Calculated properties

Compound, Space group, Functional, Real part of the dielectric function at 633 nm, Imaginary dielectric function ε2(633 nm)
Sr2CaSn6, C2/m, r2SCAN, -1.1, 25
Ba2Cu2Ga, "R-3m, No. 166", r2SCAN+rVV10, -2.9, 8.9
Ag6Au2Sb, "Immm, No. 71", r2SCAN, -18, 14
TiNi4Pt, "P6/mmm, No. 191", r2SCAN, 1.6, 41
Sc4Rh3, "R-3m, No. 166", r2SCAN, -3.5, 16
TiTaC, C2/m, r2SCAN, 6.9, 17
Y4RuSe2, Cmcm, r2SCAN+rVV10, 3.5, 12
Hf2RhAu6, "C2/m, No. 12", r2SCAN, 5.1, 22
Mg8Ir2Bi3, "Cmmm, No. 65", r2SCAN, -4.6, 19
ScMgCu2, "Fm-3m, No. 225", r2SCAN, -6.5, 5.3
Ti7TaC8, Fm-3m, r2SCAN, 9.0, 17
SrAlSi, P-6m2, r2SCAN, 8.8, 5.0